{"compound": "Q³ α-cristobalite SiO₂(101) surface (4.9 SiOH nm⁻²)", "system": "band of the Si-O stretch of O bonded to Hf and Si (mixed with the Hf-O stretch of O bonded to Hf and Si; one mode per cell) at the reacting site after the step O-Hf(C5H5)(NMe2)2* → O-HfH(C5H5)(NMe2)* + MeN=CH2 (earlier: HfCp(NMe2)3 binds at O-H and loses NMe2 as HNMe2), cell area 1.6 nm²", "method": "GGA-PBEsol", "remark": "the product may have lower forms", "mean length of the stretching bonds [Å]": 1.616}